Computed values

| formula | space group | case | functional | remark | formation energy with Fermi level in mid gap [eV] |
|---|---|---|---|---|---|
| Sc3GaO6 | R-3, no. 148 | magnesium-on-scandium substitution, in the growth that favours it most | r2SCAN with HSE06 band edges | - | 0.19 |
| beta-tantalum oxide nitride | - | tungsten-on-tantalum substitution, in the growth that favours it most | r2SCAN with HSE06 band edges | - | 0.32 |
| CaGeO3 | I41/a | Sb on Ge's site, site 8d at 0 0 0.5, in the growth that favours it most | r2SCAN with HSE06 band edges | - | -0.32 |
| rutile germanium oxide | - | manganese-on-germanium substitution, in the growth that favours it most | r2SCAN with HSE06 band edges | - | 0.05 |
| ordered In0.5Al0.5N | I-42d, no. 122 | oxygen-on-nitrogen substitution, in equilibrium with the phases into which the crystal would decompose | r2SCAN with HSE06 band edges | further charges may be stable | -0.24 |
| Al7BN8 | Cm | V on Al's site, site 4b at 0.34 0.24 0.17, in the growth that favours it most | r2SCAN with HSE06 band edges | - | 1.26 |
| orthorhombic tungstic oxide | Pbcn, no. 60 | tantalum-on-tungsten substitution, in the growth that favours it most | r2SCAN with HSE06 band edges | - | 1.19 |
| lithium metatantalate | Pnma, no. 62 | lithium vacancy, in the growth that favours it most | r2SCAN with HSE06 band edges | further charges may be stable | 0.91 |
| Ba2CaF6 | Immm, no. 71 | lanthanum-on-barium substitution, in the growth that favours it most | r2SCAN with HSE06 band edges | further charges may be stable | -2.76 |
| Ba2TiO4 | P21/c | interstitial Ba, in the growth that favours it most | r2SCAN with HSE06 band edges | further charges may be stable | 0.55 |
| TiSn3O8 | Immm | Al on Sn's site, site 2b at 0 0.5 0.5, in the growth that favours it most | r2SCAN with HSE06 band edges | - | 0.90 |
| Ag6W3O8(TeO3)4 | C2/c, no. 15 | niobium-on-tungsten substitution, site 8f at 0.16 0.31 0.34, in equilibrium with the phases into which the crystal would decompose | r2SCAN with HSE06 band edges | further charges may be stable | 0.05 |